When Br4 Cl2 Li2 Zr1 [Cc, No. 9] is calculated with DFT (r2SCAN), the density ρ is 3.40 g/cm³, the energy above the lowest-energy combination of other phases is 6 meV/atom and the E_coh is 3.69 eV atom⁻¹. We ran r2SCAN+U on Ca2 Fe7 O11 [C2/m, No. 12] and found that its maximum on-site magnetic moment is 3.88 μB, its J_s is 0.00 T and its energy change from FM to the most stable non-FM ordering is -89 meV per magnetic atom.